Computed values

At the GGA-PBEsol level, CsBa3 in Fm-3m shows a density of states within about 0.4 eV of the Fermi level of 1.637 states/eV per atom, a shear modulus (Hill average) of 2.60 GPa, a Young's modulus (Hill average) of 6.85 GPa, an energy of mixing from Ba and Cs in the Im-3m structure of 160.8 meV/atom and a Poisson's ratio (Hill average) of 0.320.